Calculated properties

When ZrO2 (phase not stated) is measured, the electron affinity is 2.5 eV. According to GGA-PBE, a (100)-oriented surface of zirconium(IV) oxide (space group #29) (10.5 Å film) (remark: doubtful: a label or description may not fit the structure that was computed) has an electron affinity of 3.70 eV.
Experiment gives InP (F-43m) an electron affinity of 4.4 eV (approximate value). According to GGA-PBE, a (11-20)-oriented surface of WZ indium monophosphide (6.3 Å film) has an electron affinity of 4.17 eV.
At the GGA-PBE level, a (10-10)-oriented surface of hexagonal diamond elemental tin (8.0 Å film, hydrogen-capped) shows an electron affinity of 4.25 eV.
According to RPBE, a sheet of SnSb2Te4 has an electron affinity of 4.01 eV.
According to LDA, a (0001)-oriented surface of epsilon-diindium trisulfide (8.7 Å film) has an electron affinity of 5.31 eV.
At the GGA-PBE level, a (001)-oriented surface of yttrium orthoniobate (space group #4) (10.6 Å film) shows an electron affinity of 0.89 eV.
At the PBE+D3(BJ) level, an isolated sheet of ordered BiSbSe0.5Te2.5 (space group #6) (2 layers) (remark: doubtful) shows an electron affinity of 4.63 eV.
According to GGA-PBEsol, the (100) surface of B3Sb2As (space group Imm2) (7.2 Å film) has an electron affinity of 4.70 eV.
According to GGA-PBE, a (10-10)-oriented surface of ordered Sn0.5Ge0.5 (space group #186) (3.7 Å film, hydrogen-capped) has an electron affinity of 3.48 eV.
At the LDA level, an isolated sheet of WSSe (space group #160) (2 layers) (remark: doubtful) shows an electron affinity of 3.54 eV.
According to GGA-PBE, the (100) surface of SnSiO4 (space group P-421m) (9.1 Å film) has an electron affinity of 5.55 eV.
According to r²SCAN, a neutral S-on-Te antisite (next to 3 Sb) in a sheet of SnSb2S2Te2 (under -0.5% of biaxial strain in its plane, 28-atom cell) (remark: doubtful) has an electron affinity of 4.27 eV.